{"compound": "CrB2", "space_group": "R-3m", "experiment": "CrB2 (hexagonal, P6/mmm): formation enthalpy -125.5 kJ/mol (298 K)", "method": "TM", "remark": "doubtful: it includes the strain energy of another functional's geometry", "formation energy from the elements [eV/atom]": -0.44}
{"compound": "La3IrPd2Sn3", "space_group": "P-62m", "method": "r²SCAN", "formation energy from the elements [eV/atom]": -0.98}
{"compound": "Ni5PdGe3", "space_group": "Amm2, #38", "method": "MACE-MPA-0 (machine-learned potential)", "formation energy from the elements [eV/atom]": -0.31}
{"compound": "Nb2CSTe", "space_group": "P3m1, #156", "method": "r²SCAN+D3(BJ)", "formation energy from the elements [eV/atom]": -0.88}
{"compound": "FeAuZn", "space_group": "P4/nmm, #129", "method": "SevenNet-l3i5 (machine-learned potential)", "remark": "doubtful: it relaxed to a cell whose proportions differ from the given one's by over 8%", "formation energy from the elements [eV/atom]": -0.08}
{"compound": "Ir3Zn7", "space_group": "C2/m, #12", "method": "BEEF-vdW", "remark": "doubtful: it includes the strain energy of another functional's geometry", "formation energy from the elements [eV/atom]": -0.18}
{"compound": "Au3TaS4", "space_group": "P-43m, #215", "method": "rSCAN", "remark": "doubtful: it includes the strain energy of another functional's geometry", "formation energy from the elements [eV/atom]": -0.41}
{"compound": "ZrSn2SSe5", "space_group": "Cm", "method": "PET-OMAD-S+D3(BJ) (machine-learned potential)", "formation energy from the elements [eV/atom]": -0.69}